DFT results

BaZn2O3 (space group Immm); DFT-HSE06; volumetric mass density: 6.547 g/cc; mean nearest-neighbour distance: 2.141 angstrom; unit-cell parameter a: 3.518 angstrom; b: 4.328 angstrom; lattice constant c: 10.53 angstrom; mean distance d_avg of the 8 nearest atoms from the Ba site: 2.817 angstrom